Computed values

Within HSE06 hybrid DFT, the neutral S_Sn defect (next to 4 S and 2 Se) in monoclinic TiSn₃S₆Se₂ in C2 (24-atom cell, from the pure elements) (remark: doubtful: it includes the strain energy of another functional's geometry) is found to have an E_f of 2.5 eV.
A neutral Ca vacancy (8-fold site) in Ca3YPt4 in I4/mmm (32-atom cell, from the pure elements) was studied in r2SCAN meta-GGA (remark: doubtful), where its E_f equals 3.3 eV.
The neutral Bᵢ defect in tetragonal Co₃Pd in P4/mmm (32-atom cell, Pd-rich) was studied in r²SCAN+rVV10, where its E_f equals 0.6 eV.
Within HSE06 hybrid DFT, the neutral Clᵢ defect in cubic Sn₂F₃Cl in P2₁3 (24-atom cell, from the pure elements) is found to have an E_f of 0.6 eV.
Within r²SCAN+D3(BJ), the neutral V_In defect (site 2 of 4) in orthorhombic In₆P₂As₃Sb in Pmm2 (24-atom cell, from the pure elements) (remark: doubtful) is found to have an E_f of 4.2 eV.
The neutral Sc_Hf defect (site 1 of 2) in monoclinic ScHf₃Te₈ in C2/m (24-atom cell, from the pure elements) was studied in HSE06+D3(BJ) (remark: doubtful: it includes the strain energy of another functional's geometry), where its E_f equals -0.2 eV.
Within PET-OMat-S (machine-learned potential), the neutral V_As defect (site 3 of 5) in monoclinic InGa₂B₂As₅ in Cm (30-atom cell, from the pure elements) is found to have an E_f of 2.7 eV.
Within r2SCAN meta-GGA, the neutral Mnᵢ defect in orthorhombic AgMnTiS₄ in Imma (28-atom cell, from the pure elements) (remark: doubtful: it includes the strain energy of another functional's geometry) is found to have an E_f of -0.1 eV.